YAG (Y3Al5O12) (space group Ia-3d), Ce on Y's site | HSE | distance between Ce and its nearest neighbor O in the +1 charge state 2.28 angstrom | off-center distance of the Ce dopant, charge state +1 0.00 angstrom | distance between Ce and its nearest neighbor O in the 0 charge state 2.38 angstrom | off-center distance of the Ce dopant, charge state 0 0.02 angstrom | distance between Ce and its nearest neighbor O in the -1 charge state 2.41 angstrom | off-center distance of the Ce dopant, charge state -1 0.02 angstrom
diamond-cubic Ge (space group Fd-3m), Ga on Ge's site next to S on Ge's site, net spin 0 μB at charge +1 and 1 μB at charge 0 | DD-r2SCAN (remark: depends on the cell's size; from an extrapolated curve; such barriers missed their lab check, and real ones can be far lower) | classical barrier for electron capture at charge state +1 (configuration-coordinate diagram) 0.43 eV
uncovered Ta(110) surface, reaction TaCl5 → TaCl4* + Cl* (dissociative adsorption), 1.23 nm² cell | r2SCAN+rVV10 | ΔE_ZPE of adsorption, prior to reaction 0.01 eV
monoclinic ZrO₂ (space group P2₁/c), Hf–Nb defect pair (Hf_Zr–Nb_Zr), charge -1, spin 1, about C1 symmetry, nucleus: O with 2 Zr at 2.01 to 2.09 Å and 1 Nb at 2.14 Å, 2.14 Å from the atom with the most spin | r2SCAN on HSE06 geometries | ¹⁷O CQ -1.34 MHz | net spin within the atom's Voronoi cell 0.068 electrons